DFT results

## diamond (C), complex formed by a substitutional Ge dopant and a substitutional B dopant (Ge_C–B_C), defect charge +1, point group C3v
PBEsol at r2SCAN's lattice results
average B–C bond length over 3 bonds to the defect B: 1.527 Å